Simulation summary

Compound, Symmetry, System, Theory, Remark, Result
Ni4AlGe3, Cm, -, PBEsol+DMFT at 600 K with a fixed double counting, -, "magnetic ions' share of the states at the poorer edge of the gap by DMFT, taken as 0 if there is no gap or a wide band sets it 0.00 %"
orthorhombic MoGa2 (301), No. 70, -, r²SCAN+rVV10, -, surface energy 1.87 J/m2
orthorhombic CuP4Se4I, No. 64, "light: 405, lifetime: 1, gap: HSE06, bands: semilocal, electron mobility: 5, hole mobility: 5", "HSE06, with r²SCAN's spin-orbit correction", with an input set by hand, calculated band gap in the cell 2.39 eV
orthorhombic Mn3Pt5, No. 65, -, r2SCAN, -, net magnetic moment 0.54 μB/atom